We ran r²SCAN on Al1 Cu1 Ge2 Sr1 (I4̄m2) and found that its strontium electric field gradient (Vzz) is 1.24 ×10²¹ V/m², its ηQ(Sr) is 0.00, its modulus of the strontium nuclear quadrupole coupling e²Qq/h is 9.15 MHz, its highest NQR transition frequency for Sr is 1.53 MHz, its copper electric field gradient (Vzz) is -1.50 ×10²¹ V/m² and its ηQ(Cu) is 0.00.